amorphous SiO2 with 4.1 OH per nm², reaction [CHO2]* + Hf(NMe2)4 → NMe2* + [CHO2]Hf(NMe2)3 (Hf(NMe2)4 = tetrakis(dimethylamido)hafnium) at a full inhibitor layer of HCOOH (bound by HCOOH + OH* → CHO2* + H2O; 4.1 per nm²), 1.45 nm² cell, gas at 10 Pa; transition-state theory on rev-vdW-DF2//r²SCAN+rVV10 (remark: not checked against measurements; an unconfirmed saddle; one patch of a glass that a learned potential made; the slab has a lower form; with estimated vibrations); log10(net TOF / s⁻¹) at 150 °C, without competing reactions -12.1; log10(net TOF / s⁻¹) at 250 °C, without competing reactions -10.8; log10(net TOF / s⁻¹) at 350 °C, without competing reactions -9.9